monoclinic Sn$_3$CSi$_6$ (Cm, monoclinic)
functional: PET-OMAD-S (machine-learned potential)
B$_0$: 79 GPa

Hg3PtSn8 (Pm-3m)
functional: r²SCAN
ΔE$_f$: 0.1 eV atom⁻¹

hexagonal MgCN$_2$ (P6$_3$/mmc, hexagonal), under +0.75% shear between [1$\bar{1}$00] and [11$\bar{2}$0]
functional: r²SCAN
nearest-neighbor distance averaged over all atoms: 1.466 Å
minimum first-shell distance around C: 1.226 Å
first-shell C bond distance (max.): 1.226 Å

TiMg2 (P6/mmm)
functional: BEEF-vdW
single-crystal elastic constant C13: 24.97 GPa
single-crystal elastic constant C33: 113.4 GPa
single-crystal elastic constant C44: 18.28 GPa
ν$_{VRH}$: 0.276
longitudinal acoustic velocity (polycrystalline average): 6.078 km/s
isotropic aggregate V$_S$: 3.381 km/s

tetragonal intermetallic Sr$_3$CaRh$_4$Sn$_4$ (I4mm, tetragonal)
functional: HISS
cell volume per atom: 25 Å³/atom

Zr2GaN (P63/mmc)
functional: SCAN+rVV10
remark: doubtful: it includes the strain energy of another functional's geometry
ΔE$_f$: -1.3 eV atom⁻¹

Mg2SnGeO6 (R3)
functional: r²SCAN
static ε$_r$: 10

hexagonal intermetallic Cu$_3$Ag (P$\bar{6}$m2, hexagonal)
functional: HSE
cell volume per atom: 14 Å³/atom